First-principles data

Calculations on amorphous SiO2/largely crystalline HfO2 with an oxide layer of 75% B and 25% P with DFT-r2SCAN (remark: a learned potential made the glass) yield a threshold shift of -0.310 V, an added thickness of 2.634 Å and an energy per cation from its crystalline oxide of -0.092 eV.